DFT results

According to r2SCAN+DMFT at 600 K with a fixed double counting, ordered Mg₀.₇₅Cd₀.₂₅Fe₂ (space group R3m) (double counting: fixed, bands: r2scan, kelvin: 600, wavelength: 5000) has a paramagnet's gap in DMFT's optics of 0.0 eV, a reflectance at 5000 nm by DMFT of 86 %, an absorption coefficient at 5000 nm by DMFT of 31.9 per μm, a weight of the conductivity under 0.5 eV by DMFT, as a share of the bands' of 90 %, a solar absorptance of a flat surface by DMFT of 34.9 % and a daylight transmittance of a metal's 10 nm film by DMFT of 24 %.
At the r2SCAN+DMFT at 600 K with a U on the anions level, the yttrium iridium oxide YIr₂O₆ (space group P3̄1m) (double counting: following, bands: r2scan, kelvin: 600, wavelength: 633) (remark: as a metal, which may be false) shows a paramagnet's gap in DMFT's optics of 0.0 eV, a reflectance at 633 nm by DMFT of 6 %, an absorption coefficient at 633 nm by DMFT of 3.5 per μm, a weight of the conductivity under 0.5 eV by DMFT, as a share of the bands' of 85 %, a solar absorptance of a metal's flat surface by DMFT of 82 % and a daylight transmittance of a metal's 10 nm film by DMFT of 94 %.
According to r2SCAN+DMFT at 600 K with a fixed double counting, MnZn8 (space group I4/mmm) (double counting: fixed, kelvin: 600, wavelength: 250) has a paramagnet's gap in DMFT's optics of 0.0 eV, a reflectance at 250 nm by DMFT of 75 %, an absorption coefficient at 250 nm by DMFT of 143.4 per μm, a weight of the conductivity under 0.5 eV by DMFT, as a share of the bands' of 129 %, a solar absorptance of a metal's flat surface by DMFT of 26 % and a daylight transmittance of a metal's 10 nm film by DMFT of 13 %.
At the r2SCAN+DMFT at 600 K with a fixed double counting level, the scandium chromium carbide Sc₂CrC₃ (space group Pbam) (double counting: fixed, kelvin: 600, wavelength: 555) shows a paramagnet's gap in DMFT's optics of 0.0 eV, a reflectance at 555 nm by DMFT of 40 %, an absorption coefficient at 555 nm by DMFT of 47.7 per μm, a weight of the conductivity under 0.5 eV by DMFT, as a share of the bands' of 100 %, a solar absorptance of a metal's flat surface by DMFT of 51 % and a daylight transmittance of a metal's 10 nm film by DMFT of 37 %.
At the r2SCAN+DMFT at 600 K with no U on the anions level, the aluminum titanium nitride AlTi₄N₃ (space group P6₃/mmc) (double counting: following, bands: r2scan, kelvin: 600, wavelength: 5000) shows a paramagnet's gap in DMFT's optics of 0.0 eV, a reflectance at 5000 nm by DMFT of 74 %, an absorption coefficient at 5000 nm by DMFT of 17.0 per μm, a weight of the conductivity under 0.5 eV by DMFT, as a share of the bands' of 105 %, a solar absorptance of a flat surface by DMFT of 39.5 % and a daylight transmittance of a metal's 10 nm film by DMFT of 28 %. Experiment gives AlTi4N3 (P63/mmc) a band gap of 0 eV (a metal, no gap).
According to r2SCAN+DMFT at 600 K with a fixed double counting, Ru2CrGe (space group Fm-3m) (double counting: fixed, kelvin: 600, wavelength: 633) has a paramagnet's gap in DMFT's optics of 0.0 eV and a reflectance at 633 nm by DMFT of 62 %.
At the r2SCAN+DMFT at 600 K with no U on the anions level, VReO4 (space group Cmmm) (double counting: following, bands: r2scan, kelvin: 600, wavelength: 633) shows a paramagnet's gap in DMFT's optics of 0.0 eV, a reflectance at 633 nm by DMFT of 55 %, an absorption coefficient at 633 nm by DMFT of 40.7 per μm, a weight of the conductivity under 0.5 eV by DMFT, as a share of the bands' of 72 %, a solar absorptance of a metal's flat surface by DMFT of 46 % and a daylight transmittance of a 10 nm film by DMFT of 77.9 %.
According to r2SCAN+DMFT at 600 K with a fixed double counting, the manganese germanide Mn₂Ge (space group Fmmm) (double counting: fixed, bands: r2scan, kelvin: 600, wavelength: 5000) has a paramagnet's gap in DMFT's optics of 0.0 eV, a reflectance at 5000 nm by DMFT of 81 %, an absorption coefficient at 5000 nm by DMFT of 23.6 per μm, a weight of the conductivity under 0.5 eV by DMFT, as a share of the bands' of 63 %, a solar absorptance of a flat surface by DMFT of 41.3 % and a daylight transmittance of a metal's 10 nm film by DMFT of 23 %.